Computed values

Compound, Symmetry, Functional, Result
C22H26O4, P-1, r2SCAN+rVV10, C 2p orbital occupancy per atom 2.8; occupied C 2p band centre relative to the VBM -4.63 eV; H 1s orbital occupancy per atom 0.7; occupied H 1s band centre relative to the VBM -5.12 eV; O 2p orbital occupancy per atom 4.4; occupied O 2p band centre relative to the VBM -3.98 eV
WP3O9, Cc, r2SCAN+U, energy separation between the spin-up and spin-down valence band maxima 2.68 eV; fully spin-polarised energy range at the bottom of the conduction band 0.28 eV